Simulation summary

Compound; Symmetry; Case; Functional; Remark; Result
CO/Rh(211); -; 1.07 nm² cell; r2SCAN+rVV10//rev-vdW-DF2; the slab's lower magnetic state isn't used; "mean energy of adsorption per adsorbed species at 0.9 nm⁻² (more negative = stronger binding, zero = unbound) -2.37 eV; mean energy of adsorption per adsorbed species at 5.6 nm⁻² (more negative = stronger binding, zero = unbound) -2.33 eV; mean energy of adsorption per adsorbed species at 7.5 nm⁻² (more negative = stronger binding, zero = unbound) -2.27 eV; mean energy of adsorption per adsorbed species at 9.4 nm⁻² (more negative = stronger binding, zero = unbound) -2.21 eV; mean energy of adsorption per adsorbed species at 11.2 nm⁻² (more negative = stronger binding, zero = unbound) -2.13 eV; mean energy of adsorption per adsorbed species at 13.1 nm⁻² (more negative = stronger binding, zero = unbound) -1.96 eV"
silicon (Si); Fd-3m; 1/2⟨110⟩{001} edge dislocation, Burgers vector 1/2⟨110⟩, line along ⟨110⟩, glide plane (001), core structure: 5/7 ring, dipole array with cores 19 Å apart; HSE06 on r2SCAN geometries; "not checked against measurements; the crystal between the cell's cores is strongly sheared"; line energy of the dislocation, sum of core energy and elastic strain energy 1.163 eV/Å
Ni(C2H4)Cl on Al/Ni-terminated NiAl(110); -; -; rev-vdW-DF2; this method missed its lab check; ΔE_form (ref. Ni(s), CH4(g), HCl(g), H2(g)) 0.67 eV
gaseous WF5(OSiMe3)⁺; -; doublet, cation of: pentafluoro(trimethylsiloxo)tungsten; ωB97X-D3(BJ); -; zero-point energy 3.426 eV